Computed values

Fe3CoPdNi (Amm2), (010) surface, 3.6 Å film | PET-OMat-S (machine-learned potential) | surface energy 2.10 J/m2